(0001)-oriented α-Al2O3 with its surface hydroxylated to 15.3 bridging OH per nm², Al atom (in C4H10AlO; bonded to O and C, and to 2 O of the surface) of the adsorbed product of the step O-AlEt2* + H2O2 → O-AlEt(OEt)* + H2O (earlier: AlEt3 monomer binds at O-H and loses Et as C2H6), areal coverage of 0.73 per square nanometer by HSE06 ΔSCF on r2SCAN+rVV10 geometries (remark: not checked against measurements; the product may have lower forms) => core-level Al 2p3/2 binding-energy shift (relative to Al bonded to 3 C in gaseous AlEt3) -1.54 eV
t-phase ZrO2 (space group P42/nmc) with 6.25 cation% Ba and 12.5 cation% Nb, zero stress, one Zr26Nb4Ba2O64 special quasirandom structure (SQS) by r2SCAN+rVV10 (remark: the tetragonal cell is distorted, and is tetragonal only on average) => mean Bader charge of Nb 2.84 e, mean Bader charge of Zr 2.69 e, mean Bader charge of Ba 1.56 e, mean Bader charge of O -1.32 e
amorphous InGaZnO_x (In/Ga/Zn molar ratio 10/1/1), O atom (neighbours In at 2.08 Å (which has 5 O), In at 2.18 Å (5 O), In at 2.25 Å (4 O), In at 2.37 Å (5 O); 2.96 Å from the defect) at an O vacancy holding one H (charge +1; as H on metal; the missing O was bonded to 2 In and 1 Ga; nearest metals In at 1.8 Å, In at 2.2 Å, Ga at 2.8 Å, In at 3.2 Å and In at 3.6 Å) by DFT-r2SCAN (remark: not checked against measurements; a learned potential made the glass; without the cell's charged background, about 0.2 eV higher per unit of positive charge; with the core hole its sign may differ) => initial-state O 1s binding-energy shift (relative to its element's mean in the defect-free film) 0.28 eV, initial-state O 1s binding-energy shift (relative to the same atom without the defect) 0.44 eV
gas-phase reaction MoO2Br2 + Si(NH2)4 → MoO2(NH2)Br + SiBr(NH2)3, second reactant: a molecular model of an amino group; surface modeled: silicon nitride by transition-state theory with Eckart tunneling on PBE0-D3(BJ)//ωB97X-D3(BJ) (ωB97X-V for some structures) (remark: not checked against measurements; the pair has a much lower bound form, so the molecule may stay on the site instead; another of the model's groups binds in the highest saddle, which may lie too low; a lower saddle may exist; overstated, as the saddle lies below the reactants) => log10 of the rate constant in cm³ molecule⁻¹ s⁻¹ (100 °C, high-pressure limit) -15.4, log10 of the rate constant in cm³ molecule⁻¹ s⁻¹ (200 °C, high-pressure limit) -15.7, log10 of the rate constant in cm³ molecule⁻¹ s⁻¹ (300 °C, high-pressure limit) -15.8, log10 of the rate constant in cm³ molecule⁻¹ s⁻¹ (400 °C, high-pressure limit) -15.9